Crystal	Space group	Theory	Energy relative to the Cm order [meV/atom]
AlGaAs2	Pmc2_1, no. 26	PBEsol+D3	0.624